Simulation summary

formula & symmetry & theory & result \\
\hline
LiBaLaIrO6(110) & F-43m & r²SCAN & γ_surf 0.80 J m⁻² \\
Zn3CoTaN4 & Cmm2 & r²SCAN & theoretical density 7.25 g/cc; energy above the convex hull of competing phases 251 meV/atom; E_coh per atom 4.25 eV per atom \\